Simulation summary

hydrogenated amorphous silicon, with 10% H (modelled as H12Si108), reaction Si-Si + NH3 → Si-NH2 + H-Si of one molecule with one Si-Si bond, at one 2.36 Å bond picked as typical, with the attacked Si bonded to 4 Si, and the leaving Si to 4 Si at angles of 88°, 102° and 111° to the bond / transition-state theory on r2SCAN+rVV10 (remark: not checked against measurements; a learned potential made the glass; other bonds change too; includes the molecule's move from another atom, where it may react more easily; a higher saddle may lie on the way; no tunnelling or back reaction) / log10 of the prefactor in s⁻¹ (including the zero-point term, 25 °C) 17.1 / log10 of the rate constant in s⁻¹ (once the molecule is beside the bond, 400 °C) -0.1 / log10 of the prefactor in s⁻¹ (including the zero-point term, 400 °C) 15.1 / log10 of the rate constant in s⁻¹ (once the molecule is beside the bond, 900 °C) 5.9 / log10 of the prefactor in s⁻¹ (including the zero-point term, 900 °C) 14.6
an extra H atom in amorphous Ru50Ta50, mean over cells, without zero-point energy / PBEsol on rescaled r2SCAN geometries (remark: the same calculation in r2SCAN missed its lab check on diffusion barriers; a learned potential made the glass) / solution energy at the most stable site (per atom, from H2 gas) -0.46 eV
a-SiO2 with an OH site density of 4.1 sites/nm², reaction [C4H12NSi]* + Mo(CO)6 → [C4H12NSi]Mo(CO)5* + CO at a full inhibitor layer of bis(dimethylamino)dimethylsilane (bound by SiMe2(NMe2)2 + H* → SiC4H12N* + C2H7N; 2.1 per nm²), in-plane cell area 1.45 nm², pressure of the gas 10 Pa / transition-state theory on optB88-vdW//r2SCAN+rVV10 (remark: not checked against measurements; one patch of a glass that a learned potential made; the slab has a lower form; with estimated vibrations) / log10 of the rate constant of the reaction from the adsorbed state in s⁻¹ (250 °C) -3.6
pyridine adsorbed on fluorinated monoclinic HfO2(-111), with 18.3 F per nm², adsorbed as the whole molecule, 0.76 per square nanometre / HSE06-D3//r2SCAN+rVV10 (remark: not checked against measurements; the surface is metastable, as it has a lower form; a bond of the surface opens) / adsorption energy (negative if bound) -1.49 eV
bare Ru(0001) slab, TaCl5 adsorbed on a full inhibitor layer of aniline (bound by aniline → C6H6N* + ½ H2; 1.9 per nm²), in-plane cell area 1.57 nm² / r2SCAN+rVV10 (remark: the inhibitors move aside, over an unknown barrier) / shortest distance from the molecule's Ta to the surface's Ru 2.50 Å / height of the precursor's Ta above the undisturbed layer's top heavy atom 0.0 Å / net Bader charge of the adsorbed molecule -1.01 e
InGaZnO4 (amorphous, low density, 4.75 g/cm³), H on metal at an O vacancy holding one H (charge -1; with two electrons trapped on metals) / DFT-r2SCAN (remark: such values missed their lab check, which had only other elements; a learned potential made the glass; some sites may ionize in a larger cell; some sites aren't minima in HSE06; some sites include a lasting rearrangement of the glass; most sites are probably less stable than at charge +1) / size of the quadrupole coupling C_Q of ²H (mean over the 4 sites where it's bonded to 1 In and 1 Ga) 0.078 MHz / size of the quadrupole coupling C_Q of ²H (mean over the 3 sites where it's bonded to 1 In and 1 Zn) 0.063 MHz
protolytic elimination of CH4 from Zn(CH3)2 + N2H4 to form Zn(NH2NH)(CH3) in the gas phase / CCSD(T)//ωB97X-D3(BJ) (remark: the same calculation in ωB97M-V missed its lab check on activation energies; its basis overbinds saddles with such heavy atoms, so the barrier is probably too low) / activation enthalpy at 298 K (from separated reactants, singlet path) 96.5 kJ/mol
first-order saddle point on the gas-phase protolysis pathway from SiBr4 + HCOOH to SiBr3OCHO + HBr, singlet-state reaction / ωB97X-D3(BJ) / H-Br distance (forming bond) 1.77 Å / H-Br Mayer bond order (forming bond) 0.47
single Ru adatom on W(110) with Pd in a quarter of its top layer / RPBE (remark: the same calculation in r2SCAN+rVV10 missed its lab check on metal adatoms; the added element's arrangement is assumed) / adsorption energy from the free atom (negative if bound) -6.082 eV
EI fragmentation Mo(CO)2 + e⁻ → [CO]⁺ + Mo(CO) + 2e⁻ (gas phase) / r2SCAN-D4//ωB97X-D3(BJ) (remark: not checked against measurements; a ground state's spin is unsure) / thermochemical threshold energy at 0 K 15.84 eV
bare Si(100) p(2×2) surface with tilted dimers, surface Si atom (bonded to 3 Si, and to N of the adsorbate; 1.5 Å below the adsorbate-free surface's top heavy atom) beside reacted NF3 (split into N (on Si) and 3 × F (on Si)), coverage 0.85 × 10¹⁴ cm⁻² / r2SCAN+rVV10 (remark: other products may be lower) / shortest bond length Si-Si 2.31 Å / longest bond length Si-Si 2.47 Å / bond length Si-N (to the adsorbate) 1.79 Å
CH3* on Rh(111) at an acac precoverage of 1.9 nm⁻², 1.57 nm² cell, acac: acetylacetonate / optB88-vdW//rev-vdW-DF2 (remark: the same calculation in rev-vdW-DF2 missed its lab check on clean surfaces; the clean surface's cell may differ in width) / change in adsorption energy from the clean surface (positive if weaker) -0.11 eV